DFT results

1. the reaction Rh(C2H4)2(acac)* → Rh(C2H4)2* + acac* on Rh(211) precovered with 7.9 O per nm², 1.78 nm² cell, acac: acetylacetonate: rev-vdW-DF2 (remark: the barrier may be too high, as the path starts above the reactants' lowest state; the saddle has no imaginary mode on a rigid slab; the layer rearranges into a higher form than its reference, and a lower one may exist; DFT didn't follow the whole path) stretched Rh-O bond length in the TS geometry (bond breaking) 2.39 Å, net Bader charge of the adsorbate at the transition state 0.40 e, zero-point vibrational energy correction to the forward reaction barrier -0.08 eV